{"formula": "uncovered (111) face of copper", "case": "Cl atom (bonded to Ge, and to Cu of the surface; one of 2 alike) of intact adsorbed GeCl2, adsorbed at a surface density of 1.14 × 10¹⁴ per cm²", "xc": "r2SCAN on r2SCAN+rVV10 geometries", "remark": "at best metastable, as a reacted form is lower", "ground-state q_Bader(Cl) [e]": -0.56, "Q_Bader of Cl (final state, incl. core-hole charge) [e]": -0.03, "number of electrons gained by the adsorbate on core-hole formation from Bader analysis, which overestimates the charge transfer": 0.63}
{"formula": "Si(100)-(2×1) with F-saturated dimers (1 F on each dimer Si)", "case": "one impact of a neutral 5 eV F atom, 0° incidence (along the normal), aimed 0.1 Å from the top Si atom, passing an F 1.5 Å above the top at 0.59 Å and an Si at the top at 0.10 Å, slab temperature 0 K, at the time the force on the projectile peaks", "xc": "r2SCAN molecular dynamics", "remark": "one trajectory, not a mean", "force F exerted on the projectile [eV/Å]": 11.6, "projectile–nearest Si distance [Å]": 1.40, "depth z of the projectile (z = 0 at the topmost host atom, z > 0 below) [Å]": -1.59}
{"formula": "coherent epitaxial Si₀.₅Ge₀.₅ film on Si(001)", "case": "Ge atom (bonded to 1 Si at 2.40 Å and 2 Ge at 2.44 to 2.58 Å; 2.1 Å from the defect's centre; 6.3 Å into the Si0.5Ge0.5 from the interface) at a Si vacancy (charge 0; 4.9 Å into the Si0.5Ge0.5 from the interface) in a stack", "xc": "r2SCAN ΔSCF on HSE06 geometries", "remark": "atoms' shifts narrowly missed their lab check; one small model of the interface", "ΔBE (Ge 2p, same atom, with defect minus without) [eV]": -0.17}
{"formula": "clean Rh(111) single-crystal surface", "case": "ordered monolayer of the alkyne C20H38 (R-C≡CH → RCC* + ½ H2, R = octadecyl), 1-molecule cell, 4.02 molecules/nm²", "xc": "BEEF-vdW on rev-vdW-DF2 geometries", "remark": "not checked against measurements", "energy of reaction per attached molecule starting from the unfunctionalised substrate and the gas (negative if downhill) [eV]": -2.63, "work function Φ of the uncoated substrate [eV]": 5.35}
{"formula": "Sb substituting for Si at the coincidence interface of tetragonal WSi₂(110) with N-terminated TiN(111)", "case": "A = 0.71 nm² per solute, coincidence lattice of 4:9 surface meshes, azimuthal rotation 0.2°, TiN strained by 1.2% and 0.4%", "xc": "RPBE", "remark": "the same calculation in r2SCAN missed its lab check; an idealized interface, with no sites tried inside the TiN; the fracture surfaces are metastable", "Rice-Wang strengthening energy per solute atom (positive = strengthening, negative = embrittling), solute remaining on the WSi₂ surface [eV]": -1.83}
{"formula": "a shorted capacitor of tetragonal (P4mm) BaTiO3 (001) between Pt(001) electrodes", "case": "17 cation planes thick, ending in BaO, fcc Pt strained to fit the film, abrupt single-domain model, with Ca in place of all the outermost cations at its top interface, polarized away from the top interface, reached by spontaneous reversal from the opposite polarity", "xc": "HSE06 band edges on the r2SCAN+rVV10 line-up", "remark": "this method missed its lab check", "Schottky barrier for electrons ΦBn (P away from the contact) [eV]": 1.31, "electron Schottky barrier height with polarization pointing toward the interface [eV]": 1.55, "hole barrier height for polarization directed away from the interface [eV]": 2.03, "hole barrier Φh at the interface with positive bound polarization charge [eV]": 1.79}
{"formula": "amorphous In-Ga-Zn oxide (In:Ga:Zn = 1:2:1)", "case": "O atom (bonded to 2 In and 1 Ga; 3.12 Å from the defect) at an O vacancy holding one H (charge -1; as H on metal; the missing O was bonded to 2 In and 1 Ga; nearest metals Zn at 1.6 Å, Ga at 1.7 Å, In at 2.3 Å, In at 2.5 Å and In at 3.7 Å)", "xc": "HSE06 on r2SCAN geometries", "remark": "such values missed their lab check; a learned potential made the glass; metals trap two of the electrons, and in HSE06 such forms are almost never as stable as charge +1", "oxygen-17 quadrupolar coupling C_Q [MHz]": 5.38}
{"formula": "non-crystalline In–Ga–Zn oxide with [In]:[Ga]:[Zn] = 1:3:2", "case": "O atom (bonded to 1 Ga and 3 Zn; 3.19 Å from the defect) at interstitial H (charge -1; as H on metal; nearest metals Zn at 1.8 Å, In at 2.0 Å, Zn at 2.6 Å, Ga at 2.8 Å and Ga at 2.9 Å)", "xc": "r2SCAN meta-GGA", "remark": "not checked against measurements; a learned potential made the glass; usually not the lowest form at this charge; without the cell's charged background, about 0.2 eV higher per unit of positive charge; with the core hole its sign may differ", "ΔEB(O 1s, initial state) with respect to the pristine-film O average [eV]": 0.33, "change in the atom's initial-state O 1s binding energy on introducing the defect [eV]": -0.24}
{"formula": "monoclinic HfO₂", "sg": "P2₁/c", "case": "nitrogen interstitial neighboring titanium on the hafnium site (Nᵢ–Ti_Hf), charge 0, spin 1/2, about C1 symmetry, nucleus: O with 3 Hf at 2.05 to 2.09 Å, 3.17 Å from the atom with the most spin", "xc": "PBEsol on HSE06 geometries", "remark": "this charge is never the stable one", "isotropic hyperfine interaction with the oxygen-17 nucleus [MHz]": -8.05, "anisotropic part b of the ¹⁷O hyperfine interaction (A∥ = a_iso + 2b) [MHz]": -6.14, "¹⁷O NQCC [MHz]": -0.93, "integrated spin magnetization in the atom's Voronoi volume [electrons]": 0.037}
{"formula": "MoO₂I₂ + Al(C₂H₅)₃ → MoO₂(C₂H₅)I + Al(C₂H₅)₂I ligand-exchange transition state in the gas phase", "case": "reaction path with spin multiplicity 1", "xc": "ωB97X-D3(BJ)", "Mo···I separation in the bond undergoing cleavage [Å]": 2.57, "MBO of the breaking Mo–I bond": 1.21, "Al···C separation in the bond undergoing cleavage [Å]": 2.02, "MBO of the breaking Al–C bond": 0.83, "length of the forming Mo–C bond [Å]": 3.07, "Mayer bond index for the forming Mo-C bond": 0.22}
{"formula": "CHCHCCHCHCC on Al-terminated NiAl(100)", "xc": "rev-vdW-DF2", "shortest C–Al bond length between adsorbate and surface [Å]": 1.96, "maximum C–C bond distance in the adsorbate [Å]": 1.45}
{"formula": "4H-SiC", "case": "titanium on the silicon site neighboring arsenic on the silicon site (Ti_Si–As_Si), 4H polytype, charge 0, spin 1/2, on the hexagonal site of Si and the quasi-cubic site of Si, about Cs symmetry, nucleus: C with 2 Si at 1.86 Å, 1 As at 1.89 Å and 1 Ti at 2.13 Å, 2.13 Å from the atom with the most spin", "xc": "HSE06 hybrid DFT", "A(¹³C) principal value (smallest in magnitude) [MHz]": -13.1, "intermediate-magnitude principal value of the ¹³C hyperfine tensor [MHz]": -15.8, "principal ¹³C hyperfine coupling constant of largest magnitude [MHz]": -15.9, "core-polarization contribution to the ¹³C isotropic hyperfine coupling constant [MHz]": 2.27}
{"formula": "gaseous RuHBr(CO)4", "xc": "ωB97X-D3(BJ)", "total dipole moment [D]": 4.11}
{"formula": "Al₂Pt", "sg": "Fm3̄m", "case": "fluorite structure, [111] tension superimposed on a constant hydrostatic tension of 2 GPa, other stress components relaxed, stress and strain relative to the hydrostatic state", "xc": "r2SCAN meta-GGA", "remark": "not checked against measurements; approximate; only a few wavevectors were tested", "ideal strength (true stress, limited by phonon instability) [GPa]": 14.5, "nominal tensile strain at the onset of instability [%]": 17.2}
{"formula": "Ga_Al substitutional defect near the Al₂O₃/Al₀.₂₅Ga₀.₇₅N(0001) interface", "case": "depth 1.2 Å in a-Al₂O₃ from interface 2 with the N face (0001̄) of Al₀.₂₅Ga₀.₇₅N, site with 1 N and 4 O neighbours", "xc": "TASK", "remark": "one site in one model; one charge is only metastable; the same calculation in HSE06 missed its lab check", "+1/0 trap level above the Al₀.₂₅Ga₀.₇₅N valence band edge [eV]": -0.30}
{"formula": "cubic La₂O₃", "sg": "Ia3̄", "case": "silicon on the oxygen site (Si_O)", "xc": "DD-RSH-CAM", "remark": "r2SCAN misplaces the host's 4f levels; the host's gap may be too wide", "transition level (3+/5+) above Ev [eV]": 4.26, "transition level (3+/5+) below Ec [eV]": 1.95, "transition level (2-/0) above Ev [eV]": 5.32, "transition level (2-/0) below Ec [eV]": 0.89}